When anatase TiO2(001), initially bare, in which S has replaced 1.6 O nm⁻² (1.28 nm² surface cell) is calculated with HSE06//r2SCAN+rVV10 (remark: the starting surface has a lower form), the shift of the vacuum level from the unmodified surface (against the potential deep in the slab) is 0.73 eV.
We ran RPBE//r2SCAN+rVV10 on β-phase Si3N4(0001) with 6.0 nm⁻² OH and 6.0 nm⁻² NH, with 0.7 nm⁻² OH exchanged for Br (1.50 nm² surface cell) (remark: the starting surface has a lower form) and found that its shift of the vacuum level from the unmodified surface (against the potential deep in the slab) is -0.05 eV.
When a rearranged form of fluorinated α-Al2O3(1-102), with terminal F and bridging F, after replacing 2.5 O per nm² by 2 F each (1.22 nm² cell) is calculated with RPBE//r2SCAN+rVV10 (remark: a rebuilt layer, which a real surface needn't reach), the shift of the vacuum level from the unmodified surface (against the potential deep in the slab) is 0.84 eV.
When initially bare hexagonal La2O3(0001), after replacing 7.5 O per nm² by 2 Cl each (1.20 nm² cell) is calculated with r2SCAN+rVV10 (remark: a rebuilt layer, which a real surface needn't reach), the shift of the vacuum level from the unmodified surface (against the potential deep in the slab) is 1.65 eV.
When GaN(0001) (initially 0.75 ML NH2 + 0.25 ML NH3 filling the Ga top sites) with 1.0 Br atoms per nm² in place of NH2 (1.05 nm² surface cell) is calculated with rev-vdW-DF2//r2SCAN+rVV10 (remark: the polar slab has an unscreened field), the shift of the vacuum level from the unmodified surface (against the potential deep in the slab) is 0.33 eV.
We ran HSE06//r2SCAN+rVV10 on InP (110) surface, bare before adsorption, with 8.2 × 10¹⁴ Br atoms/cm² adsorbed (1.47 nm² surface cell) (remark: a rebuilt layer, which a real surface needn't reach; r2SCAN+rVV10 missed its lab check on level shifts) and found that its shift of the vacuum level from the unmodified surface (against the potential deep in the slab) is 1.72 eV.
When the reconstructed (101) surface of α-cristobalite SiO2 with NH2, with 4.9 HF per nm² adsorbed (1.63 nm² surface cell) is calculated with RPBE//r2SCAN+rVV10 (remark: the surface is metastable, as it has a lower form), the shift of the vacuum level from the unmodified surface (against the potential deep in the slab) is -0.07 eV.
When TiO2-terminated tetragonal SrTiO3 (001), originally clean, after adsorbing 14.9 HF per square nanometre (1.21 nm² surface cell) is calculated with HSE06//r2SCAN+rVV10 (remark: a rebuilt layer, which a real surface needn't reach), the shift of the vacuum level from the unmodified surface (against the potential deep in the slab) is 0.33 eV.
We ran RPBE//r2SCAN+rVV10 on initially clean monoclinic HfO2(-111) with 5.3 HCl per nm² adsorbed (1.31 nm² surface cell) (remark: a rebuilt layer, which a real surface needn't reach) and found that its shift of the vacuum level from the unmodified surface (against the potential deep in the slab) is 0.86 eV.
We ran r2SCAN+rVV10 on an otherwise bare amorphous InGaZnO4 slab carrying 3.4 adsorbed HF per nm² (1.16 nm² surface cell) (remark: a rebuilt layer, which a real surface needn't reach; one patch of a glass that a learned potential made) and found that its shift of the vacuum level from the unmodified surface (against the potential deep in the slab) is -0.14 eV.
We ran HSE06//r2SCAN+rVV10 on hydroxyl-terminated monoclinic ZrO2(001) with 7.5 bridging OH/nm², loaded with 1.9 HCl/nm² (1.07 nm² surface cell) and found that its shift of the vacuum level from the unmodified surface (against the potential deep in the slab) is 0.54 eV.